GaAl3O6 (space group R3, rhombohedral), +1.5% biaxial strain in the (11-20) plane
functional: GGA-PBEsol
remark: doubtful
orientationally averaged effective hole mass (harmonic average): 1.681 m₀

WMoS4 (space group P-6m2, hexagonal), -3% biaxial strain in the (0001) plane
functional: PBE+D3(BJ)
orientationally averaged effective hole mass (harmonic average): 0.838 m₀
E_strained − E_unstrained: 30.99 meV/atom
direction-averaged in-plane stress σ_ip (positive for tension): -9.858 GPa

SnGeSeTe (space group R3m, rhombohedral), +1% biaxial strain in the (11-20) plane
functional: GGA-PBE
remark: doubtful
orientationally averaged effective hole mass (harmonic average): 0.146 m₀

spinel Zr3N4
functional: DFT-LDA
orientationally averaged effective hole mass (harmonic average): 0.632 m₀

AgGaSSe (space group C2, monoclinic), C2 order
functional: RPBE
orientationally averaged effective hole mass (harmonic average): 0.324 m₀
total-energy difference E − E(ordered I212121): 3.707 meV/atom

Cs2Pb2Cl3IBr2 (space group Pmm2, orthorhombic), +2% biaxial strain in the (001) plane
functional: r2SCAN meta-GGA
orientationally averaged effective hole mass (harmonic average): 0.216 m₀
E_strained − E_unstrained: 4.643 meV/atom
direction-averaged in-plane stress σ_ip (positive for tension): 0.888 GPa

BiInGa2O6 (space group R3, rhombohedral)
functional: GGA-PBEsol
orientationally averaged effective hole mass (harmonic average): 1.801 m₀

PbMgI4 (space group R-3m, rhombohedral)
functional: DFT-LDA
orientationally averaged effective hole mass (harmonic average): 0.915 m₀